DFT results

isolated slab with 3 metal-atom layers built from bulk non-polar Pbcn ZrO<sub>2</sub> in the (111) orientation, indexed with a = 5.0 Å, b = 5.6 Å, c = 5.2 Å, no adsorbates; one-shot HSE06 on r2SCAN+rVV10 orbitals and geometries (remark: not checked against measurements; the Pbcn crystal isn't quite a minimum; it may have no barrier to the lower form; only metastable); γ<sub>surf</sub> (mean of both faces) 1.37 J/m^2; energy above the bulk monoclinic (P21/c) polymorph 794.0 meV per cation
Al/V co-substituted Pca2₁ Hf<sub>0.5</sub>Zr<sub>0.5</sub>O<sub>2</sub> (Al on 9.38% of cation sites, V on 9.38% of cation sites), stress-free, Hf<sub>13</sub>Zr<sub>13</sub>Al<sub>3</sub>V<sub>3</sub>O<sub>64</sub> SQS supercell, one configuration; DFT-LDA (remark: not checked against measurements); calculated energy gap (counting any defect levels) 1.68 eV
nitrided SiO<sub>2</sub>/4H-SiC (polar faces), O atom (bonded to 2 Si at 1.61 to 1.63 Å with an angle of 171°; 2.7 Å from the defect's centre; 1.4 Å into the amorphous SiO2 from the interface at the C face (000-1) of 4H-SiC) at a C dangling bond (backed by three Si) with added F (charge 0; 0.2 Å into the 4H-SiC from the interface at the C face (000-1) of 4H-SiC) in a stack; r2SCAN ΔSCF on HSE06 geometries (remark: atoms' shifts narrowly missed their lab check; one small model of the interface); defect-induced shift in the O 1s binding energy of the same atom -0.18 eV
monoclinic HfO2 (P21/c), vacancy on Hf's site, charge -4; r2SCAN + T-matrix (remark: not checked against measurements; the defect's scattering is probably a little low; a charged defect's resonance can depend on the cell's size; the change in the bonds probably reaches beyond the atoms calculated; the host's anharmonic force constants fit less well than usual; a lower structure may have been missed; this charge state may not be the stable one); lowest phonon resonance frequency (sharp or broad resonance) in the scattering phase shifts 3.0 THz
a shorted capacitor of polar (Pca21) Hf0.5Zr0.5O2 (111) between Pt(111) electrodes, 6 cation planes thick, ordered alloy, fcc Pt strained to fit the film, abrupt single-domain model, polarization counted from cubic fluorite, with 1/2 H added for each outermost cation at its top interface, polarized away from the top interface; LDA on r2SCAN+rVV10 geometries (remark: not checked against measurements; an electrode reconstructed in the reference capacitor; includes any change in the interface's reconstruction); energy of H addition to the stoichiometric interface, relative to H<sub>2</sub> at 0 K, uncorrected -0.53 eV per H added
HfSiO4 (I41/amd), Al on Si's site next to Ti on Hf's site, charge 0, spin 1/2, about Cs symmetry, nucleus: O with 1 Si at 1.63 Å, 1 Hf at 2.10 Å and 1 Ti at 2.26 Å, 2.7 Å from the atom with the most spin, mean of 2 alike; hybrid DFT (HSE06); isotropic ¹⁷O HFCC -4.25 MHz; axial component of the ¹⁷O hyperfine tensor, (A∥ − A<sub>iso</sub>)/2 -4.14 MHz; e²qQ/h for ¹⁷O 3.00 MHz; EFG asymmetry parameter η 0.61; net spin within the atom's Voronoi cell 0.021 electrons; local s-channel spin population (PAW-sphere projection) 0.001 electrons
a-In–Ga–Zn–O with cation ratio In:Ga:Zn = 2:1:1, O atom (bonded to 4 In at 2.02 to 2.37 Å), sample 8, generated by quenching, no defect introduced; DFT (r2SCAN) (remark: such values missed their lab check; a learned potential made the glass); ¹⁷O QCC (C_Q) -2.25 MHz; EFG asymmetry parameter η 0.27
Si(110):H (1 H per top Si), etch step (*Si)(*SiH)2Si• + CHF3(g) → (*Si)(*SiH)2SiF + CHF2(g) (the dangling bond taking F from CHF3), periodic slab with a lateral area of 1.25 nm²; r2SCAN+rVV10; zero-point contribution to the activation barrier measured from the adsorbed reactant -0.09 eV; ZPE(TS) − ZPE(separated reactants) -0.08 eV; ZPE correction to the reactant adsorption energy 0.01 eV; ZPE correction to the reaction energy (separated reactants → separated products) -0.09 eV
amorphous Ga-Zn oxide (Ga:Zn = 1:5), O atom (bonded to 1 Ga and 3 Zn; 3.02 Å from the defect) at interstitial H (charge -1; as a hydroxyl; nearest metals Zn at 2.4 Å, Zn at 2.4 Å, Zn at 2.5 Å, Ga at 2.6 Å and Zn at 2.8 Å); HSE06 on r2SCAN geometries (remark: such values missed their lab check; a learned potential made the glass; metals trap two of the electrons, and in HSE06 such forms are almost never as stable as charge +1); ¹⁷O QCC (C_Q) 5.03 MHz
amorphous In-Ga-O with In:Ga = 1:1, O atom (of those within 4 Å) whose 1s level changes most at an O vacancy (charge 0); r2SCAN with a full core hole (remark: such values missed their lab check; a learned potential made the glass; some sites may ionize in a larger cell; some sites aren't minima in HSE06; some sites include a lasting rearrangement of the glass); shift of the O K-edge absorption onset relative to the same atom without the defect, mean over the 5 sites bonded to 3 Ga -0.23 eV; ΔE<sub>onset</sub> at the O K absorption edge (same atom, with defect minus without), mean over the 11 sites with 2 In + 1 Ga coordination -0.42 eV; ΔE<sub>onset</sub> at the O K absorption edge (same atom, with defect minus without), mean over the 3 sites with 2 In + 2 Ga coordination -0.49 eV; shift of the O K-edge absorption onset relative to the same atom without the defect, mean over the 3 sites bonded to 3 In -0.25 eV; ΔE<sub>onset</sub> at the O K absorption edge (same atom, with defect minus without), mean over the 3 sites with 3 In + 1 Ga coordination -0.30 eV; ΔE<sub>onset</sub> at the O K absorption edge (same atom, with defect minus without), mean over the 5 sites with 1 In + 2 Ga coordination -0.09 eV
BN (F-43m), O on N's site next to Si on B's site, charge +1, spin 1/2, about Cs symmetry, nucleus: O with 2 B at 1.51 Å and 1 Si at 1.66 Å, part of the defect, 2.09 Å from the atom with the most spin; r2SCAN on HSE06 geometries (remark: this charge is never the stable one); e²qQ/h for ¹⁷O 5.96 MHz; net spin within the atom's Voronoi cell 0.120 electrons
CH<sub>3</sub>O(a) → HCHO(a) + H(a) on Ti<sub>5</sub>Si<sub>3</sub>(0001)-Si/Ti; harmonic transition-state theory on optB88-vdW//rev-vdW-DF2 (remark: the same calculation in rev-vdW-DF2 missed its lab check on barriers; the program warned about an electronic state); log10 of the forward rate constant in s⁻¹ at 200 °C 3.2; log10 of the forward rate constant in s⁻¹ at 300 °C 4.7; log10 of the forward rate constant in s⁻¹ at 400 °C 5.8; log10 of the reverse reaction rate per site in s⁻¹ at unit coverages and 300 °C -1.3